Calculated properties

the aqueous reaction HF + Cd(OH)(TeH)(H2O)2 → CdF(OH)(H2O)2 + TeH2, undissociated molecules at 1 mol/L in pure water, no explicit solvent
functional: LC-ωPBE-D3(BJ)/SMD//B3LYP-D4
remark: checked against only a few measurements; the continuum hydrates HF too weakly
change in Gibbs energy on reaction at 25 °C: 51.8 kJ mol⁻¹

a single Co adatom on two layers of pseudomorphic W on Mo(110)
functional: r2SCAN+rVV10
remark: this method missed its lab check on metal adatoms; functionals disagree on its spin; the added element's arrangement is assumed
Eb of the adatom relative to the free atom (negative = bound): -4.505 eV

monoclinic (P21/c) HfO2 supercell with 6.25 La atoms per 100 cation sites and 1.56 compensating vacancies per 100 O sites, with the dopants filling consecutive cation planes stacked along [001] of the polar phase, stress-free, Hf30La2O63 cell
functional: r2SCAN+rVV10
mean static k value at fixed strain: 17.8
lowest principal static dielectric constant at constant strain: 14.9
intermediate principal low-frequency dielectric constant at constant strain, ionic plus electronic: 18.6
largest principal static dielectric constant at fixed strain: 20.0

the reaction CH3OH* → CH3O* + H* on Ru(0001) precovered with 2.9 tmm per nm², 1.02 nm² cell, tmm: trimethylenemethane
functional: harmonic transition-state theory on optB88-vdW//rev-vdW-DF2
remark: the same calculation in rev-vdW-DF2 missed its lab check on clean surfaces' barriers
log10 of the rate constant of the forward reaction in s⁻¹ at 200 °C: 2.3
log10 of the rate constant of the forward reaction in s⁻¹ at 300 °C: 3.7
log10 of the rate constant of the forward reaction in s⁻¹ at 400 °C: 4.7
log₁₀(k_−1/s⁻¹), reverse step, per site with θ = 1 for each reacting adsorbate, T = 300 °C: 1.6
log10 of the probability of reaction per impinging gas molecule at 300 °C, provided the layer does not block it: -8.5

cubic diamond (carbon), Sn-vacancy complex, charge -1, spin 1/2, about C2h symmetry, nucleus: C with 4 C at 1.52 to 1.56 Å, 1.52 Å from the atom with the most spin, mean of 4 alike
functional: r2SCAN on HSE06 geometries
remark: in a test radical the isotropic part was over 25% off the all-electron value
isotropic HFCC for ¹³C: -7.80 MHz
¹³C anisotropic hyperfine parameter b (A∥ = a + 2b): 1.40 MHz

gaseous Co(NH2)(iPr-amd), name: amido(N,N'-diisopropylacetamidinato)cobalt
functional: G0W0@ωB97X-D3(BJ)//ωB97X-D3(BJ)
remark: not checked against measurements
electron binding energy of occupied level 1, numbered downward from the highest with degenerate levels taken together: 7.6 eV
electron binding energy of occupied level 2, numbered downward from the highest with degenerate levels taken together: 8.3 eV
electron binding energy of occupied level 3, numbered downward from the highest with degenerate levels taken together: 8.4 eV
electron binding energy of occupied level 4, numbered downward from the highest with degenerate levels taken together: 8.5 eV
electron binding energy of occupied level 5, numbered downward from the highest with degenerate levels taken together: 8.7 eV
electron binding energy of occupied level 6, numbered downward from the highest with degenerate levels taken together: 9.1 eV

a perfect crystal of fcc Cu, pulled normal to (320) at 0 K with the lateral lattice held and no shear, in its smallest cell, which allows no slip, tension positive
functional: PBEsol
normal component of stress at 36% extension: 23.1 GPa
normal component of stress at 36.75% extension: 23.1 GPa
normal component of stress at 37.5% extension: 23.1 GPa
normal component of stress at 39% extension: 23.1 GPa
normal component of stress at 42% extension: 23.0 GPa
normal component of stress at 45% extension: 22.9 GPa

*AlCl3 → *AlCl2 + *Cl on AlCl*-precovered Ir(111), 4.8 AlCl* nm⁻², 1.03 nm² cell
functional: rev-vdW-DF2
remark: this method missed its lab check on clean surfaces' barriers
transition-state energy relative to the separately adsorbed products: 0.26 eV
transition-state energy referenced to the vapor-phase reactant: -1.76 eV
ΔEa,app (covered − clean), with gas-phase reference states: -0.01 eV

bilayer of GaSe-type GaInS2 (S-Ga-In-S from the bottom) on ZrS2 sliding from AbC AccA to AbC BaaB stacking, sites lettered from the bottom, anions in capitals, strained to a common lattice
functional: HSE06-D3(BJ) on r2SCAN+rVV10 geometries
remark: not checked against measurements
change in the potential step ΔV = V(vacuum above) − V(vacuum below): -19.0 mV
switchable vertical polarization in 2D (half the absolute difference in areal dipole density between the two states): 0.084 pC/m

tetragonal strontium titanium oxide (I4/mcm, No. 140), Rh at the Ti position, charge +1, spin 1, about C1 symmetry, nucleus: O with 1 Ti at 1.92 Å, 1 Rh at 1.99 Å and 2 Sr at 2.71 Å, 1.99 Å from the atom with the most spin
functional: DD-PBE0 on HSE06 geometries
remark: some of the distortion may be the host's own
isotropic part of the ¹⁷O hyperfine tensor: -0.10 MHz
¹⁷O anisotropic HFCC A_aniso (A∥ = A_iso + 2A_aniso): -2.48 MHz
¹⁷O NQCC: -5.40 MHz
Voronoi spin population of the atom: 0.021 electrons

Na single atom on defective free-standing 1H-MoSe2 monolayer with a seven-atom vacancy (1 Mo + its 6 Se neighbours), at its deepest site
functional: r2SCAN+rVV10
perpendicular distance from the mid-plane of the sheet: 1.67 Å
electrons lost by Na according to Bader charge analysis: 0.86 e
atomic moment of sodium by Hirshfeld analysis: 0.01 μ_B
net spin moment: 1 μ_B
minimum Na–Se distance: 3.23 Å
minimum Na–Mo distance: 3.60 Å

[WO3(C2H4NO2)(OH)]2- + C2H5NO2 = [WO3(C2H4NO2)2]2- + H2O (aqueous), ligand, in any protonation state: glycinate
functional: ωB97M-V/C-PCM//B3LYP-D4 with no outer waters
remark: not checked against measurements, and ωB97M-V/SMD's mean absolute error on binding constants is 9.3 log units
log10(Keq) at T = 25 °C: 6.5

atomic H adsorbed on Al-terminated Al3Ti(110) precovered with 17.1 Al per nm², 1.4 nm² cell
functional: rev-vdW-DF2
sum of net atomic Bader charges over the adsorbate: -0.83 e
Δφ on adsorption: -0.05 eV
ω_max of the adsorbate (harmonic): 1048 cm-1

monoclinic zirconium oxide, complex of Al at the Zr position and N at the O position, charge +3, at a 3-fold site of O, C1 symmetry, atom: the defect's Al, with 4 O and 1 N as neighbours
functional: r2SCAN
largest eigenvalue of the on-site force-constant matrix (all other atoms held fixed): 29.0 eV/Å²
on-site IFC (intermediate axis, other atoms fixed): 20.8 eV/Å²
on-site force constant along the softest direction (all other atoms fixed): 15.9 eV/Å²

wurtzite AlN (P63mc), Ti on Al's site next to Zn on Al's site, charge -1, spin 1/2, about Cs symmetry, nucleus: N with 3 Al at 1.87 Å and 1 Ti at 2.10 Å, 2.1 Å from the atom with the most spin
functional: HSE06
principal component of A(¹⁴N) with the smallest absolute value: -0.75 MHz
principal component of A(¹⁴N) with the second-largest magnitude: -4.11 MHz
principal ¹⁴N hyperfine coupling constant of largest magnitude: -4.33 MHz
core contribution to A_iso(¹⁴N): -0.29 MHz

a-Ga-Zn-O (cation ratio Ga:Zn = 1:2), O atom (bonded to 1 Ga and 2 Zn at 1.82 to 1.98 Å), defect-free, quenched sample 7
functional: r2SCAN with semicore states
remark: such values missed their lab check; a learned potential made the glass; the sign means little, as η is near 1
¹⁷O quadrupolar coupling constant C_Q: 4.87 MHz